## half-Heusler HfCoBi (space group F-43m)
r2SCAN+rVV10 with the gap of HSE06, with independent particles results
film's extinction coefficient k at 365 nm: 2.84
film's refractive index n at 365 nm: 4.31

## MoB4 (space group Immm)
r2SCAN, with independent particles results
film's extinction coefficient k at 365 nm: 2.32
film's refractive index n at 365 nm: 3.61

## Ti3TaFe2NiIrAs4 (space group Pmm2)
r2SCAN with the gap of HSE06, with independent particles results
film's extinction coefficient k at 365 nm: 2.89
film's refractive index n at 365 nm: 4.24

## La3WO7 (space group P2_1/m)
r2SCAN+U with the gap of HSE06, with independent particles results
film's extinction coefficient k at 365 nm: 0.05
film's refractive index n at 365 nm: 2.39